Formula; Symmetry; System; Functional; Result; measured
Mg₃TeSe₂; Cmc2₁; -; r²SCAN+rVV10; "G-modulus 15 GPa; elastic modulus 41 GPa"; -
TlPt₂Se₃; P-3m1; -; DFT-HSE06; computed lowest direct bandgap 1.12 eV; -
(130)-oriented CaNiGa₂ surface; Cmcm; spin-unpolarized; DFT-r2SCAN; vacuum work function 3.59 eV; -
orthorhombic BaTiO₃; -; -; DD-RSH-CAM with spin-orbit coupling; computed band gap Eg 4.74 eV; BaTiO3 (P4mm): band gap = 3.3 eV (n-type)
Y5NiS4; C2/m; -; DFT-r2SCAN; formation enthalpy -1.89 eV per atom; -
TaNi₅Zn₂; P4/mmm; spin-orbit: if heavy; the Boltzmann equation for a metal (on r²SCAN's electron-phonon coupling, with PBEsol's spin-orbit correction); "resistivity due to phonon scattering at 300 K, calculated with the r2SCAN functional and any correction for spin-orbit interaction 51.04 μΩ·cm; smallest principal value of the phonon-limited resistivity tensor at 300 K 39.71 μΩ·cm; electrical resistivity anisotropy ratio (max/min) 1.50; electron mean free path λ at 300 K (r2SCAN, with any SOC correction) 4.0 nm; Drude relaxation time at 300 K (r2SCAN, with any spin-orbit correction) 11.3 fs; r2SCAN resistivity of a square wire of width 8 nm at 300 K, including any spin-orbit correction 51.3 μΩ·cm"; -
Cu2Al2Te3S; C2; -; DFT-r2SCAN; static relative permittivity 9.9; -
MgCo₂O₄; Fd-3m; -; Boltzmann equation in r²SCAN; "r2SCAN BTE coherent share of κ_lat at 300 K 1.68 %; max-to-min anisotropy ratio of the phonon thermal conductivity at 300 K from r²SCAN BTE calculations 1.00; lowest principal lattice thermal conductivity at 300 K from the phonon Boltzmann equation with r2SCAN force constants 63.96 W m⁻¹ K⁻¹; mean relative phonon linewidth at 300 K (BTE, r2SCAN) 0.39 %; r²SCAN-calculated mean κph at 300 K 63.96 W m⁻¹ K⁻¹"; -
HfTa2Te6; C2/m; -; r²SCAN+rVV10; "density 8.53 g/cc; decomposition energy (negative if stable) 41 meV per atom; cohesive energy (E_coh) 4.84 eV per atom; density of states at the Fermi level 0.51 per eV per atom"; -
NaAuBi; F-43m; -; DFT-r2SCAN; V/N 25.7 Å³ per atom; -
Na₂H₄TeO₆; C2/c; -; DFT-HSE06; "computed lowest direct bandgap 4.93 eV; computed band gap in the presence of spin-orbit coupling 4.93 eV"; -
HfZrTi10; P-6m2; -; DFT-r2SCAN; bulk elastic modulus 112 GPa; -